Relaxed structures from a DFT study of Fe on Ga's site at the As core of the Frank partial of vacancy type in GaAs (F-43m)

They can include metastable forms and reference structures, such as a clean host or a free molecule. Learned potentials proposed many of the starting structures, and made any amorphous part.

The defect in the dipole's cell (As308FeGa307, charge -2, net moment 3 μB), relaxed in r2SCAN:
616
Lattice="21.3215 -21.2769 -1.8854 20.0624 21.2769 1.9412 0 0 16.0337" pbc="T T T"
Ga 26.292 -11.037 0.031
As 26.292 -8.577 0.034
Ga 28.54 -7.612 0.01
As 33.071 -7.454 0.034
Ga 7.87 -6.601 0.045
As 28.513 -5.202 0.024
Ga 24.008 -4.541 0.042
As 7.915 -4.147 0.035
Ga 30.557 -3.879 0.036
Ga 10.281 -3.556 -0.049
Ga 3.366 -2.949 0.031
As 24.103 -2.107 0.039
Ga 29.544 -1.697 0.037
Ga 26.365 -1.222 0.023
As 3.515 -0.471 0.044
As 19.111 -18.346 0.092
Ga 21.505 -17.588 0.093
As 21.591 -15.122 0.073
Ga 23.954 -14.347 0.059
Ga 16.95 -14.103 0.077
As 23.974 -11.879 0.051
As 17.004 -11.638 0.07
Ga 19.351 -10.95 0.065
Ga 12.431 -10.396 0.077
As 19.381 -8.5 0.062
As 12.445 -7.946 0.087
Ga 21.703 -7.755 0.053
Ga 14.811 -7.383 0.058
Ga 35.274 -6.264 0.053
As 21.709 -5.309 0.053
As 14.842 -4.955 0.057
Ga 17.185 -4.326 0.065
As 35.282 -3.736 0.051
Ga 37.642 -2.853 0.056
As 17.242 -1.908 0.085
Ga 19.553 -1.174 0.067
Ga 12.635 -0.635 0.084
As 37.712 -0.356 0.05
Ga 14.936 2.107 0.215
As 12.591 1.726 0.855
Ga 9.467 7.575 1.793
As 7.358 6.21 1.95
As 14.088 7.647 1.924
As 9.536 10.036 1.88
Ga 11.685 11.333 1.913
Ga 27.464 -14.278 2.039
As 27.473 -11.775 2.048
Ga 29.689 -10.62 2.02
As 29.762 -8.155 2.035
Ga 25.152 -7.764 2.041
Ga 31.894 -6.785 2.042
As 25.152 -5.312 2.042
Ga 27.411 -4.384 2.028
As 31.89 -4.273 2.041
As 4.515 -3.834 2.033
Ga 6.9 -3.099 2.042
Ga 34.057 -2.936 2.048
As 27.73 -1.952 2.031
Ga 22.992 -1.247 2.048
As 7.211 -0.626 1.974
As 34.067 -0.306 2.041
Ga 4.873 0.283 2.031
Ga 31.877 0.994 2.031
As 22.988 1.181 2.045
Ga 25.294 1.956 2.033
As 4.988 2.805 2.011
As 32.158 3.477 2.022
Ga 7.402 3.624 1.986
Ga 34.544 4.031 2.024
As 25.3 4.363 2.024
As 18.534 4.522 2.043
Ga 27.645 4.931 2.021
Ga 20.82 5.303 2.026
As 34.654 6.517 2.013
As 27.725 7.363 2.006
As 20.844 7.742 1.994
Ga 30.104 7.871 2.008
Ga 23.157 8.484 1.997
Ga 16.329 8.578 1.963
As 30.125 10.325 2
As 23.189 10.926 1.983
As 16.306 11.022 1.951
Ga 25.529 11.616 1.989
Ga 18.61 11.864 1.965
As 25.569 14.058 1.978
As 18.638 14.32 1.956
Ga 20.98 15.106 1.967
As 21.051 17.564 1.959
As 22.689 -18.411 2.104
Ga 17.943 -17.494 2.094
As 25.126 -15.152 2.07
As 18.067 -15.014 2.081
Ga 20.432 -14.283 2.077
As 20.484 -11.817 2.068
As 13.549 -11.336 2.07
Ga 22.821 -11.049 2.057
Ga 15.901 -10.715 2.073
As 22.844 -8.588 2.054
As 15.923 -8.266 2.072
As 8.959 -7.56 2.052
Ga 18.269 -7.622 2.066
Ga 11.308 -6.948 2.061
As 18.294 -5.185 2.069
As 11.319 -4.475 2.055
Ga 20.606 -4.454 2.059
Ga 13.724 -4.108 2.067
As 20.688 -2.017 2.061
As 13.705 -1.715 2.067
Ga 16.073 -1.077 2.079
Ga 38.961 0.45 2.052
As 16.251 1.315 2.09
Ga 18.514 2.091 2.062
Ga 13.974 5.248 2.125
As 11.555 4.742 2.514
As 12.733 1.493 3.378
As 10.848 6.879 3.665
Ga 12.891 8.272 3.906
As 12.891 10.709 3.925
As 15.149 14.247 3.945
As 17.505 17.597 3.95
As 19.975 20.875 3.948
As 12.449 -7.937 4.04
Ga 28.516 -7.579 4.031
As 33.075 -7.47 4.044
As 28.499 -5.18 4.04
Ga 24.012 -4.543 4.049
Ga 30.555 -3.877 4.043
Ga 3.361 -2.957 4.024
Ga 29.543 -1.695 4.019
Ga 26.368 -1.227 4.045
As 3.5 -0.476 3.998
Ga 1.171 0.389 4.001
As 30.535 0.502 4.039
Ga 35.363 0.514 4.037
As 26.398 1.153 4.046
Ga 15.023 2.106 4.023
As 8.543 2.599 4.035
As 35.62 3.046 4.033
Ga 3.771 3.639 3.985
As 28.736 4.12 4.044
As 21.913 4.453 4.038
Ga 31.125 4.482 4.038
Ga 24.218 5.195 4.044
Ga 17.422 5.341 4.045
As 31.212 6.939 4.018
Ga 33.577 7.483 4.02
As 24.272 7.624 4.002
As 17.435 7.776 3.987
Ga 26.611 8.282 3.988
Ga 19.73 8.584 3.998
As 26.643 10.713 3.987
As 19.748 11.033 3.976
Ga 29.017 11.263 4
Ga 15.128 11.767 3.953
Ga 22.074 11.8 3.984
As 22.122 14.253 3.973
Ga 24.477 14.98 3.982
Ga 17.467 15.128 3.957
Ga 19.878 18.398 3.957
As 19.111 -18.347 4.103
Ga 21.504 -17.59 4.107
As 21.586 -15.124 4.087
Ga 23.946 -14.349 4.076
Ga 16.949 -14.109 4.082
As 23.965 -11.88 4.066
As 17.004 -11.644 4.074
Ga 19.351 -10.953 4.072
Ga 26.277 -11.034 4.051
Ga 12.439 -10.387 4.059
As 26.282 -8.573 4.051
As 19.383 -8.502 4.068
Ga 21.705 -7.757 4.059
Ga 14.813 -7.368 4.083
Ga 7.863 -6.623 4.059
Ga 35.275 -6.267 4.058
As 21.713 -5.311 4.06
As 14.839 -4.934 4.09
Ga 17.186 -4.324 4.075
As 7.9 -4.16 4.057
As 35.281 -3.738 4.05
Ga 37.64 -2.853 4.063
As 24.105 -2.109 4.052
As 17.246 -1.906 4.064
Ga 19.556 -1.168 4.056
Ga 12.69 -0.794 4.128
As 37.71 -0.355 4.053
Ga 8.19 0.077 4.124
As 19.559 1.263 4.091
Ga 21.856 2.019 4.05
As 15.163 4.501 4.084
Ga 10.27 -3.639 4.168
Ga 11.011 3.093 4.238
As 10.335 -1.225 4.816
Ga 28.613 1.83 4.8
Ga 9.562 7.318 5.789
As 9.599 9.875 5.837
As 7.349 6.144 5.903
As 13.992 7.522 5.94
Ga 11.684 11.306 5.927
As 27.49 -11.805 6.039
Ga 29.718 -10.67 5.961
As 29.774 -8.188 6.007
Ga 31.891 -6.785 6.04
Ga 27.409 -4.374 6.047
As 31.89 -4.269 6.047
As 4.473 -3.85 6.041
As 27.748 -1.945 6.046
As 34.126 -0.337 6.049
Ga 4.665 0.324 6.033
Ga 31.935 0.874 6.04
Ga 25.221 1.916 6.04
As 4.958 2.811 6.001
As 32.155 3.414 6.03
Ga 7.392 3.584 6.008
Ga 34.529 4.021 6.035
As 25.342 4.344 6.029
Ga 27.671 5.065 6.026
Ga 20.803 5.292 6.043
As 34.652 6.508 6.026
As 27.711 7.461 6.013
As 20.856 7.734 5.999
Ga 30.108 7.889 6.016
Ga 16.245 8.511 5.982
Ga 23.167 8.484 6.004
As 30.134 10.339 6.006
As 23.189 10.924 5.99
As 16.282 10.976 5.963
Ga 25.534 11.592 5.997
Ga 18.59 11.842 5.976
As 25.565 14.041 5.989
As 18.628 14.305 5.965
Ga 20.972 15.097 5.972
As 21.045 17.557 5.964
As 22.697 -18.411 6.117
Ga 17.94 -17.493 6.104
As 25.142 -15.155 6.078
As 18.063 -15.013 6.091
Ga 20.426 -14.281 6.088
Ga 27.503 -14.318 6.052
As 20.48 -11.816 6.078
As 13.54 -11.319 6.075
Ga 22.816 -11.046 6.069
Ga 15.901 -10.731 6.078
As 22.842 -8.585 6.065
As 15.928 -8.288 6.074
Ga 25.148 -7.756 6.054
As 8.975 -7.574 6.06
Ga 18.27 -7.629 6.073
Ga 11.361 -7.09 6.074
As 25.151 -5.305 6.055
As 18.293 -5.195 6.074
As 11.411 -4.667 6.077
Ga 20.604 -4.461 6.064
Ga 13.743 -4.012 6.098
Ga 6.846 -3.168 6.066
Ga 34.071 -2.952 6.055
As 20.664 -2.026 6.065
As 13.85 -1.569 6.136
Ga 22.972 -1.258 6.054
Ga 16.197 -1.036 6.085
As 6.923 -0.644 6.111
Ga 38.961 0.448 6.061
As 22.944 1.169 6.051
As 16.05 1.367 6.131
Ga 18.38 2.106 6.079
As 18.504 4.533 6.07
Ga 13.888 5.069 6.07
As 12.102 3.429 6.373
As 10.382 -1.198 7.349
Ga 28.614 1.832 7.274
As 10.706 6.852 7.848
Ga 12.825 8.192 7.938
As 12.874 10.658 7.937
Ga 26.29 -11.037 8.046
As 26.291 -8.578 8.049
Ga 28.539 -7.612 8.025
As 28.512 -5.202 8.04
Ga 10.284 -3.625 7.986
Ga 3.361 -2.958 8.049
Ga 26.366 -1.222 8.039
Ga 8.326 0.188 7.986
Ga 1.161 0.391 8.038
As 30.534 0.502 8.039
As 26.399 1.158 8.035
As 35.619 3.043 8.04
Ga 3.784 3.64 8.01
As 28.736 4.126 8.013
As 21.921 4.451 8.041
Ga 31.125 4.483 8.019
Ga 24.224 5.193 8.016
As 31.212 6.939 8.018
Ga 33.574 7.495 8.023
As 24.269 7.623 8.014
As 17.445 7.776 7.983
Ga 26.609 8.277 8.034
Ga 19.737 8.582 7.993
As 26.64 10.708 8.013
As 19.749 11.03 7.982
Ga 29.013 11.252 8.011
Ga 15.108 11.752 7.958
Ga 22.073 11.794 7.991
As 15.142 14.24 7.953
As 22.113 14.247 7.981
Ga 24.465 14.962 7.987
Ga 17.463 15.125 7.965
As 17.504 17.597 7.957
Ga 19.881 18.4 7.966
As 19.99 20.878 7.958
As 19.11 -18.346 8.11
Ga 21.504 -17.587 8.116
As 21.588 -15.121 8.091
Ga 23.95 -14.346 8.082
Ga 16.95 -14.104 8.095
As 23.973 -11.879 8.068
As 17.004 -11.639 8.087
Ga 19.351 -10.952 8.082
Ga 12.433 -10.405 8.092
As 19.382 -8.501 8.079
As 12.451 -7.956 8.101
Ga 21.703 -7.756 8.07
As 33.07 -7.458 8.05
Ga 14.817 -7.392 8.073
Ga 7.872 -6.638 8.062
Ga 35.273 -6.266 8.069
As 21.71 -5.309 8.069
As 14.851 -4.963 8.073
Ga 24.008 -4.54 8.059
Ga 17.193 -4.33 8.081
As 7.918 -4.175 8.052
Ga 30.557 -3.88 8.052
As 35.28 -3.737 8.068
Ga 37.639 -2.854 8.073
As 24.104 -2.106 8.056
As 17.25 -1.911 8.1
Ga 29.544 -1.697 8.053
Ga 19.56 -1.174 8.082
Ga 12.698 -0.606 8.113
As 3.491 -0.474 8.063
As 37.706 -0.357 8.067
Ga 35.36 0.512 8.062
As 19.566 1.257 8.052
Ga 21.861 2.017 8.056
As 8.584 2.813 8.053
As 15.105 4.518 8.116
Ga 17.379 5.344 8.08
Ga 14.949 2.113 8.234
Ga 10.73 4.331 8.165
As 12.601 1.726 8.897
Ga 9.473 7.559 9.808
As 14.089 7.65 9.943
As 9.534 10.023 9.896
Ga 11.684 11.327 9.931
Ga 29.688 -10.621 10.033
As 29.761 -8.156 10.048
Ga 27.411 -4.383 10.044
As 27.729 -1.951 10.048
Ga 4.818 0.301 10.044
Ga 31.876 0.994 10.048
Ga 25.295 1.955 10.05
As 4.977 2.808 10.034
As 32.157 3.477 10.039
Ga 34.544 4.03 10.041
As 25.3 4.362 10.04
Ga 27.645 4.93 10.038
Ga 20.82 5.303 10.043
As 7.362 6.178 9.961
As 34.654 6.516 10.03
As 27.725 7.362 10.022
As 20.844 7.742 10.011
Ga 30.104 7.866 10.025
Ga 23.158 8.482 10.014
Ga 16.332 8.578 9.981
As 30.127 10.32 10.016
As 23.188 10.924 10
As 16.306 11.022 9.968
Ga 25.529 11.608 10.006
Ga 18.611 11.864 9.982
As 25.566 14.052 9.996
As 18.637 14.32 9.973
Ga 20.979 15.104 9.984
As 21.046 17.563 9.977
As 22.691 -18.413 10.123
Ga 17.943 -17.494 10.113
As 25.127 -15.156 10.087
As 18.067 -15.014 10.099
Ga 20.432 -14.283 10.097
Ga 27.467 -14.285 10.057
As 20.483 -11.817 10.086
As 27.474 -11.78 10.056
As 13.55 -11.339 10.087
Ga 22.821 -11.049 10.075
Ga 15.902 -10.717 10.09
As 22.844 -8.588 10.071
As 15.925 -8.269 10.09
Ga 25.152 -7.764 10.057
As 8.963 -7.57 10.073
Ga 18.271 -7.623 10.083
Ga 11.315 -6.968 10.075
Ga 31.893 -6.786 10.058
As 25.152 -5.312 10.059
As 18.297 -5.187 10.087
As 11.329 -4.496 10.081
Ga 20.608 -4.454 10.076
As 31.89 -4.273 10.058
Ga 13.733 -4.118 10.079
As 4.51 -3.837 10.052
Ga 6.905 -3.166 10.059
Ga 34.056 -2.936 10.065
As 20.691 -2.017 10.077
As 13.718 -1.725 10.085
Ga 22.995 -1.247 10.064
Ga 16.085 -1.081 10.093
As 7.173 -0.656 10.058
As 34.066 -0.306 10.059
Ga 38.951 0.451 10.069
As 22.988 1.181 10.062
As 16.255 1.313 10.109
Ga 18.518 2.091 10.079
Ga 7.394 3.586 10.061
As 18.535 4.522 10.061
Ga 13.986 5.254 10.146
As 11.567 4.731 10.56
As 12.745 1.483 11.408
As 10.847 6.876 11.688
Ga 12.892 8.271 11.926
As 12.89 10.707 11.942
Ga 28.516 -7.579 12.046
Ga 29.543 -1.695 12.036
As 3.495 -0.48 12.02
Ga 1.168 0.388 12.012
Ga 15.033 2.106 12.046
As 35.619 3.046 12.05
Ga 3.775 3.635 12.033
As 31.212 6.938 12.036
Ga 33.578 7.481 12.037
As 24.271 7.623 12.019
As 17.436 7.777 12.005
Ga 26.611 8.279 12.006
Ga 19.731 8.585 12.016
As 26.643 10.711 12.005
As 19.748 11.033 11.993
Ga 29.019 11.253 12.018
Ga 15.128 11.767 11.971
Ga 22.075 11.799 12.001
As 15.148 14.246 11.961
As 22.122 14.253 11.991
Ga 24.479 14.972 12.003
Ga 17.466 15.127 11.975
As 17.502 17.596 11.966
Ga 19.874 18.397 11.977
As 19.963 20.874 11.967
As 19.112 -18.347 12.12
Ga 21.506 -17.592 12.127
As 21.589 -15.125 12.104
Ga 23.95 -14.35 12.096
Ga 16.949 -14.108 12.101
As 23.966 -11.881 12.081
As 17.004 -11.643 12.093
Ga 19.351 -10.952 12.09
Ga 26.279 -11.036 12.063
Ga 12.439 -10.389 12.076
As 26.283 -8.574 12.064
As 19.382 -8.502 12.087
As 12.45 -7.941 12.061
Ga 21.705 -7.757 12.077
As 33.075 -7.468 12.06
Ga 14.813 -7.368 12.099
Ga 7.865 -6.626 12.077
Ga 35.275 -6.266 12.075
As 21.713 -5.311 12.078
As 28.499 -5.18 12.056
As 14.838 -4.935 12.11
Ga 24.012 -4.543 12.066
Ga 17.185 -4.325 12.091
As 7.906 -4.167 12.085
Ga 30.555 -3.877 12.059
As 35.281 -3.737 12.067
Ga 3.362 -2.96 12.052
Ga 37.64 -2.852 12.081
As 24.104 -2.109 12.07
As 17.25 -1.907 12.08
Ga 19.558 -1.168 12.071
Ga 26.368 -1.228 12.063
Ga 12.68 -0.816 12.135
As 37.709 -0.355 12.073
As 30.535 0.502 12.057
Ga 35.362 0.514 12.055
As 26.398 1.153 12.064
As 19.561 1.263 12.109
Ga 21.857 2.019 12.067
As 8.553 2.591 12.085
As 28.736 4.119 12.061
As 15.165 4.501 12.107
As 21.913 4.453 12.055
Ga 31.124 4.481 12.056
Ga 24.218 5.194 12.061
Ga 17.423 5.342 12.064
Ga 10.276 -3.626 12.177
Ga 8.244 0.066 12.209
Ga 11.022 3.072 12.281
As 10.363 -1.247 12.832
Ga 28.613 1.83 12.818
Ga 9.551 7.332 13.814
As 7.348 6.157 13.916
As 9.599 9.884 13.851
Ga 11.684 11.309 13.944
Ga 29.718 -10.664 13.978
As 29.774 -8.183 14.023
Ga 4.726 0.289 14.036
As 4.981 2.796 14.024
As 32.155 3.414 14.048
As 25.341 4.344 14.046
Ga 27.671 5.065 14.043
As 34.652 6.509 14.044
As 13.993 7.523 13.96
As 27.711 7.46 14.03
As 20.856 7.734 14.017
Ga 30.107 7.889 14.034
Ga 16.244 8.512 13.999
Ga 23.166 8.484 14.021
As 30.134 10.338 14.027
As 23.189 10.923 14.008
As 16.282 10.977 13.98
Ga 25.533 11.592 14.015
Ga 18.59 11.842 13.993
As 25.566 14.04 14.01
As 18.628 14.305 13.982
Ga 20.971 15.097 13.992
As 21.045 17.557 13.98
As 22.703 -18.412 14.133
Ga 17.941 -17.493 14.12
As 25.149 -15.159 14.094
As 18.065 -15.012 14.108
Ga 20.428 -14.282 14.104
Ga 27.505 -14.304 14.067
As 20.482 -11.816 14.095
As 27.489 -11.795 14.054
As 13.539 -11.316 14.095
Ga 22.818 -11.046 14.085
Ga 15.899 -10.728 14.096
As 22.843 -8.585 14.082
As 15.925 -8.285 14.093
Ga 25.15 -7.759 14.07
As 8.974 -7.567 14.083
Ga 18.267 -7.627 14.091
Ga 11.36 -7.077 14.091
Ga 31.892 -6.782 14.057
As 25.152 -5.308 14.072
As 18.29 -5.193 14.093
As 11.403 -4.662 14.096
Ga 20.601 -4.46 14.082
Ga 27.41 -4.375 14.064
As 31.89 -4.267 14.064
Ga 13.732 -4.002 14.112
As 4.481 -3.85 14.06
Ga 6.846 -3.114 14.073
Ga 34.072 -2.952 14.073
As 20.661 -2.025 14.084
As 27.748 -1.946 14.064
Ga 22.97 -1.258 14.072
Ga 16.191 -1.04 14.098
As 34.127 -0.336 14.067
Ga 38.968 0.448 14.078
Ga 31.936 0.874 14.058
As 22.943 1.169 14.069
Ga 25.221 1.915 14.058
Ga 18.38 2.106 14.097
Ga 7.415 3.597 14.084
Ga 34.529 4.021 14.053
As 18.505 4.533 14.088
Ga 13.885 5.07 14.093
Ga 20.802 5.292 14.06
As 13.851 -1.565 14.151
As 6.974 -0.629 14.18
As 16.053 1.365 14.151
As 12.089 3.453 14.414
Ga 28.613 1.832 15.291
As 10.314 -1.141 15.436
As 10.701 6.866 15.867
Fe 8.392 0.219 16.012
Ga 3.796 3.63 16.023
As 28.736 4.126 16.03
Ga 31.125 4.484 16.037
Ga 24.223 5.194 16.033
As 31.212 6.941 16.036
Ga 33.573 7.497 16.042
As 24.269 7.623 16.031
As 17.445 7.777 16
Ga 12.82 8.195 15.955
Ga 19.736 8.582 16.01
As 12.874 10.661 15.954
As 26.64 10.709 16.031
As 19.748 11.03 15.999
Ga 29.012 11.261 16.029
Ga 15.107 11.753 15.975
Ga 22.072 11.795 16.009
As 15.142 14.241 15.97
As 22.114 14.246 15.998
Ga 24.464 14.969 16.007
Ga 17.463 15.126 15.982
As 17.506 17.598 15.973
Ga 19.884 18.401 15.984
As 19.998 20.878 15.977
Ga 1.187 0.388 16.053
As 30.533 0.502 16.056
Ga 35.364 0.512 16.079
As 26.399 1.157 16.052
As 19.565 1.258 16.07
Ga 21.859 2.017 16.073
As 8.619 2.807 16.083
As 35.62 3.044 16.057
As 15.106 4.514 16.135
As 21.921 4.451 16.058
Ga 17.376 5.345 16.097
Ga 26.609 8.279 16.051
Ga 10.634 4.351 16.16
